Computed values

pristine (110) facet of Mo, ordered monolayer of the carboxylic acid C3H6O2 (R-COOH → RCOO* + ½ H2, R = ethyl), 3.58 molecules/nm², 1 per cell; BEEF-vdW on rev-vdW-DF2 geometries (remark: not checked against measurements); work function of the uncoated surface 4.79 eV
HfZrO4 (space group Pc), interstitial Br, an ordered alloy, in the lowest form on its migration path; GGA-PBEsol (remark: a rival form or path lies close; not checked against measurements); relaxation volume (charge +1, Fermi level at the valence band top) 17.4 Å³; relaxation volume (charge +1, Fermi level at the conduction band bottom) 19.7 Å³
clean MgO(100) surface, C atom (bonded to 3 H and Al; one of 2 alike) of intact adsorbed AlMe3, surface concentration Γ = 0.71 nm⁻²; HSE06 ΔSCF on r2SCAN+rVV10 geometries (remark: not checked against measurements); core-level C 1s binding-energy shift (relative to C bonded to 3 H and Al in gaseous AlMe3) -1.69 eV
product complex of the gas-phase ligand exchange Rh(CH2CHCH2)3 + SiH3N(CH3)2 → Rh(CH2CHCH2)2(N(CH3)2) + SiH3CH2CHCH2, S = 0; ωB97X-D3(BJ); Rh-C distance (bond that the reaction breaks) 2.31 Å; Rh-C Mayer bond order (bond that the reaction breaks) 0.88; Si-N distance (bond that the reaction breaks) 2.25 Å; Si-N Mayer bond order (bond that the reaction breaks) 0.37; Rh-N distance (bond that the reaction forms) 2.18 Å; Rh-N Mayer bond order (bond that the reaction forms) 0.40
first transition state in the aqueous cleavage of the Si-O bond of Si(CH3)(OH)2-OH (a cluster model of a low-k organosilicate) by H3PO4, 3 further explicit waters, etchant at 1 mol/L, associative path; at this point: Si-O forms and H transfer; B3LYP-D4/C-PCM; Si-O distance (bond to the leaving group) 1.674 Å; magnitude of the imaginary frequency 458 cm-1; Si-O distance (forming bond) 1.975 Å; angle between the forming bond and the bond to the leaving group 91 degrees
gas-phase reaction BEt3 + HF → BEt2F + C2H6; PBE0-D3(BJ); magnitude of the transition state's imaginary frequency 1070 cm-1; F-H distance in the transition state (breaking bond) 1.149 Å; B-C distance in the transition state (breaking bond) 1.750 Å; C-H distance in the transition state (forming bond) 1.393 Å; B-F distance in the transition state (forming bond) 1.721 Å
beta-gallium oxide, fluorine–vacancy complex (F_O–Va_Ga), charge 0, spin 1, on the Ga site with 4 O at a mean 1.84 Å and the O site with 3 Ga at a mean 1.91 Å, about C1 symmetry, nucleus: Ga with 4 O at 1.83 to 1.87 Å, 3.53 Å from the atom with the most spin; r2SCAN on HSE06 geometries (remark: the isotropic part lacks core polarization; in a test radical the isotropic part was over 25% off the all-electron value); isotropic ⁶⁹Ga hyperfine coupling a -27.9 MHz; axial ⁶⁹Ga hyperfine coupling b (A∥ = a + 2b) 0.67 MHz
amorphous indium gallium oxide with an atomic In:Ga ratio of 3:1, O atom (bonded to 2 In and 1 Ga; 3.52 Å from the defect) at an O vacancy holding two H (charge 0; as two H on metals; the missing O was bonded to 2 In and 2 Ga; nearest metals Ga at 2.1 Å, In at 2.1 Å, Ga at 2.2 Å, In at 2.5 Å and Ga at 3.3 Å); LAK on r2SCAN geometries (remark: such values missed their lab check; a learned potential made the glass); quadrupole coupling C_Q of ¹⁷O 3.99 MHz
amorphous indium gallium oxide with an atomic In:Ga ratio of 1:5, Ga atom (bonded to 5 O and 1 H; to 6 O without the defect; 1.98 Å from the defect) at an O vacancy holding one H (charge -1; as H on metal; the missing O was bonded to 3 Ga; nearest metals Ga at 1.9 Å, Ga at 2.0 Å, Ga at 2.6 Å, Ga at 3.2 Å and Ga at 3.4 Å); LAK on r2SCAN geometries (remark: such values missed their lab check; a learned potential made the glass; metals trap two of the electrons, and in HSE06 such forms are almost never as stable as charge +1); quadrupole coupling C_Q of ⁷¹Ga 27.0 MHz
ZrO2 (Pca2₁) doped with Si at 6.25% of the cation sublattice, Zr30Si2O64 SQS (one configuration), (001) film, in-plane strain -3% biaxial, single domain, long axis labelled 1, polarization axis labelled 3 with its sense taken from the fluorite parent; DFT-LDA (remark: not checked against measurements; functionals disagree widely); piezoelectric constant d33,f of a clamped film (along its normal) -1.10 pm/V
amorphous multicomponent oxide with In, Ga and Zn cations in a mole ratio of 4:1:1, O atom (bonded to 4 In; to 3 In without the defect; 2.47 Å from the defect) at an O vacancy (charge +2; the missing O was bonded to 2 In and 1 Ga; nearest metals In at 2.1 Å, In at 2.2 Å, Ga at 2.2 Å, In at 3.2 Å and In at 3.9 Å); r²SCAN (remark: not checked against measurements; a learned potential made the glass; without the cell's charged background, about 0.2 eV higher per unit of positive charge; with the core hole its sign may differ); initial-state O 1s binding-energy shift (relative to its element's mean in the defect-free film) 0.45 eV; initial-state O 1s binding-energy shift (relative to the same atom without the defect) 0.58 eV
pristine ruthenium (0001) surface, one impact of a neutral 25 eV F atom, 0° off normal, aimed 0.1 Å from the uppermost Ru, initial line of flight 0.10 Å from top Ru and 1.48 Å from Ru at depth 2.0 Å, T_sub = 0 K, depth w.r.t. the uppermost host atom (+ below, − above); r2SCAN molecular dynamics (remark: one trajectory, not a mean); gain in potential energy (at 25.4 fs) 2.05 eV; gain in potential energy (at 66 fs) 9.08 eV; gain in potential energy (at 107.6 fs) 10.12 eV
2H-stacked MoSe2 (P63/mmc) in which arsenic substitutes for 1.56% of the selenium atoms (impurity density 5.0×10²⁰ cm⁻³), bulk layered host at its undoped r2SCAN+rVV10 lattice constants, regularly spaced neutral dopants, without spin-orbit effects; LAK on r2SCAN+rVV10 geometries (remark: the same calculation in HSE06 missed its lab check; the sampled k-points may miss some valleys); optical effective mass (undoped host with as many holes in jellium) 0.988 m_e; unscreened plasma energy (undoped host with as many holes in jellium) 0.839 eV
Al(CH3)2 adsorbed on Al/Ni-terminated NiAl(110) precovered with 8.5 CO per nm², 0.94 nm² cell; r2SCAN+rVV10//rev-vdW-DF2 (remark: the same calculation in rev-vdW-DF2 missed its lab check on clean surfaces); formation energy (against Al(s), CH4(g) and H2(g)) 0.57 eV
the reaction SiH3N(CH3)2* → N(CH3)2* + SiH3* on Si-terminated IrSi(011) (axes b < a < c) precovered with 3.8 PF3 per nm², 1.57 nm² cell; harmonic transition-state theory on RPBE//rev-vdW-DF2 (remark: only an estimate, as no saddle converged; may be too fast, as any rise to the separated fragments isn't counted); log10 of the reaction probability per collision from the gas (300 °C, if the layer doesn't block it) -24.0
the reaction CHCHC* → CCHC* + H* on Si-terminated TiSi(210) (axes b < c < a); r2SCAN+rVV10//rev-vdW-DF2 (remark: not checked against measurements); reaction energy (each species adsorbed separately) 0.54 eV
4H-silicon carbide, vacancy–hydrogen complex (Va_Si–H_i), 4H polytype, charge -2, spin 1/2, on the quasi-cubic site of Si, about C1 symmetry, nucleus: C with 3 Si at 1.83 to 1.84 Å, with the most spin; HSE; isotropic ¹³C hyperfine coupling a 110 MHz; axial ¹³C hyperfine coupling b (A∥ = a + 2b) 60.0 MHz; net spin on the atom (in its Voronoi cell) 0.681 electrons; net s spin on the atom (in its PAW sphere) 0.027 electrons; net p spin on the atom (in its PAW sphere) 0.341 electrons
clean w-ZnO(10-10), reaction ZnCl2(TMEDA)* + 2 H* (on O) → Zn vacancy holding 2 H + ZnCl2(TMEDA)(g) (TMEDA = tetramethylethylenediamine) at a top Zn atom (originally bonded to 3 O), 1.34 nm² surface cell; rev-vdW-DF2//r2SCAN+rVV10 (remark: not checked against measurements; a state may be metastable); desorption energy of the etch product 2.56 eV
(100) LiF, top Li atom (originally bonded to 5 F) carrying 1 CH3 (the surface has 1 F fewer), 1.18 nm² surface cell; r2SCAN+rVV10; Bader charge of the Li atom 0.91 e; total Bader charge of the ligands -0.86 e; outward displacement of the Li atom 0.03 Å; length of the Li atom's shortest bond to the surface 1.95 Å; number of the Li atom's remaining bonds to the surface 4
tungsten diselenide (space group P6_3/mmc), polytype 2H, tensile axis [0001], other σij = 0; r2SCAN+rVV10 (remark: not checked against measurements); engineering tensile strain at the peak stress 8.8 %
single W adatom on monolayer h-BN; transition-state theory on rev-vdW-DF2 (remark: the same calculation in r2SCAN+rVV10 missed its lab check on barriers; the prefactor is assumed, and may be tenfold off; only a scale, as the barrier is under 3 kT); rate per path of hopping in the easiest direction (25 °C) 4.6e+12 s⁻¹; rate per path of hopping in the easiest direction (100 °C) 6.1e+12 s⁻¹; rate per path of hopping in the easiest direction (250 °C) 9.1e+12 s⁻¹; rate per path of hopping in the easiest direction (400 °C) 1.2e+13 s⁻¹
Hf-alloyed SrTiO3 perovskite with 1 Hf on the Ti sublattice per 4 formula units, (001) film coherently strained to SrMoO3, space group P1, pseudocubic axes a ≤ b, single domain, 0 K, constant strain; GGA-PBEsol (remark: the same calculation in r2SCAN+rVV10 missed its lab check; for one orientation of the dopants; the cell is polar, so this may be a frozen ferroelectric's response; omits the quantum motion that keeps real SrTiO3 non-polar); mean static permittivity 69.3; static permittivity normal to the film 51.1; static permittivity along a 74.9; static permittivity along b 81.9; static permittivity along c 51.1
Cu2O(100) with 5.6 bridging OH per nm² (a model of copper's native oxide), H2O adsorbed on a full inhibitor layer of acetylacetone (enol) (bound by Hacac + OH* → C5H7O2* + H2O; 2.8 per nm²), 1.43 nm² cell; HSE06-D3(BJ)//r2SCAN+rVV10 (remark: r2SCAN+rVV10 missed its lab check on layers' densities and losses); molecular adsorption energy (negative if bound) -0.46 eV
gas-phase reaction Sn(NMe2)(OH)3 → Sn(OH)3 + NMe2; ωB97M(2)//PBE0-D3(BJ) (remark: not checked against measurements); bond dissociation enthalpy at 298 K 256.4 kJ/mol
α-alumina (space group R-3c), iridium dopant on an aluminum site (Ir_Al), neutral charge state, isotropic average; r2SCAN + T-matrix and Boltzmann transport (remark: this method missed its lab check); threshold defect concentration (lowering the lattice thermal conductivity at 300 K by 10%) 1.4e+19 cm⁻³; threshold defect concentration (lowering the lattice thermal conductivity at 300 K by 50%) 2.4e+20 cm⁻³
gaseous BMe(NMe2)2, name: bis(dimethylamino)(methyl)borane; ωB97M-V without VV10//ωB97X-D3(BJ); dipole moment 0.64 D
a-SiO2 (4.1 OH/nm²), reaction [C2H3O2]* + Ti(NMe2)4 → NMe2* + [C2H3O2]Ti(NMe2)3 (Ti(NMe2)4 = tetrakis(dimethylamido)titanium) at a full inhibitor layer of acetic acid (bound by AcOH + OH* → C2H3O2* + H2O; 3.4 per nm²), less one molecule per cell,, lateral cell area 1.45 nm², under 10 Pa of gas; transition-state theory on r2SCAN+rVV10 (remark: not checked against measurements; an unconfirmed saddle; one patch of a glass that a learned potential made; the separated products may be too high; the slab has a lower form; with estimated vibrations); log10 of the net rate per site in s⁻¹, ignoring competing reactions (150 °C) -6.5; log10 of the net rate per site in s⁻¹, ignoring competing reactions (250 °C) -6.5; log10 of the net rate per site in s⁻¹, ignoring competing reactions (350 °C) -6.5
the gas-phase dissociative ionization e⁻ + LaCl3(SMe2) → LaCl3 + Me2S⁺ + 2 e⁻; PBE0-D3(BJ)//ωB97X-D3(BJ) (remark: not checked against measurements); thermochemical threshold energy at 0 K 9.55 eV
gas-phase dissociative ionization e⁻ + MoCp2F → MoCpF + Cp⁺ + 2 e⁻; PBE0-D3(BJ)//ωB97X-D3(BJ) (remark: not checked against measurements); thermochemical threshold energy at 0 K 11.53 eV
tetragonal (P42/nmc) ZrO2 with La on 12.5% of the cation sites and F on 6.25% of the anion sites, stress-free, one quasi-random Zr28La4O60F4 cell; GGA-PBEsol (remark: the same calculation in r2SCAN+rVV10 missed its lab check; the tetragonal cell is distorted, and is tetragonal only on average); energy relative to the polar Pca21 phase 6.3 meV per formula unit
copper solute at the Σ11[1-10](113) symmetrical tilt grain boundary in face-centered cubic rhodium, Γ = 1/0.84 atoms/nm²; RPBE (remark: only its sign in r2SCAN was checked against measurements); Rice-Wang change in the work of separation per solute atom (negative if embrittling) (solute at its most stable site on either fracture surface) -0.43 eV
gaseous SnH3(SH); PBE0-D3(BJ); Sn-H distance (centre to ligand) 1.707 Å; Sn-S distance (centre to ligand) 2.408 Å; intrinsic atomic orbital charge on the central Sn 0.69 e; Bader charge on the central Sn 1.46 e